Calculated properties

- α-cristobalite SiO2(101) with 4.9 single silanols per nm², band of the twist of CH2 bonded to C and Si (mixed with the rock of CH3 bonded to C; the lower in wavenumber of 2 such; one mode per cell) at the reacting site after the step O-H* + Si(nPr)(OMe)3 → O-Si(nPr)(OMe)2* + MeOH, 1.6 nm² cell: rev-vdW-DF2 (remark: such values missed their lab check in r2SCAN+rVV10; the product may have lower forms) harmonic vibrational frequency 988 cm^-1
- Si(111), with one CH3 on each top Si atom, band of the umbrella of CH3 bonded to Si (9 modes per cell), 1.2 nm² cell: DFT (PBEsol) harmonic freq. (intensity-weighted avg.) 1206 cm^-1